Simulation summary

Nb2Re2S5Te3 (P3m1), under biaxial strain of +2% in the (0001) plane by r²SCAN+D3(BJ) -> electronic density of states near the Fermi level (within about 0.4 eV) 0.720 states/eV per atom, energy difference ΔE with respect to the unstrained lattice 6.527 meV per atom, average in-plane stress (σxx + σyy)/2 (tensile > 0) 2.330 GPa
Al2TaC2 (C2/m), Immm ordering by HSE06 -> electronic density of states near the Fermi level (within about 0.4 eV) 0.300 states/eV per atom
Ga6AlNSb6 (Imm2) by HSE06 -> electronic density of states near the Fermi level (within about 0.4 eV) 0.052 states/eV per atom
manganese aluminum germanide (Pmmn), collinear uudd ordering by HSE06 -> electronic density of states near the Fermi level (within about 0.4 eV) 0.231 states/eV per atom, maximum local spin moment 3.250 μ_B [measured: MnAlGe (Cu2Sb type, P4/nmm): ordered moment = 1.7 μB (for Mn, M(I) site)]
CaMoO3 (I4/mcm) by r2SCAN -> electronic density of states near the Fermi level (within about 0.4 eV) 0.461 states/eV per atom
SnMo3S6Te2 (P3m1) by LDA -> electronic density of states near the Fermi level (within about 0.4 eV) 0.117 states/eV per atom
Nb2Zr2Se7Te (Pm) by r²SCAN+D3(BJ) -> electronic density of states near the Fermi level (within about 0.4 eV) 0.461 states/eV per atom
CrV2CN2 (Fmmm), -1% biaxial strain in the (001) plane by BEEF-vdW -> electronic density of states near the Fermi level (within about 0.4 eV) 0.720 states/eV per atom, maximum local spin moment 1.422 μ_B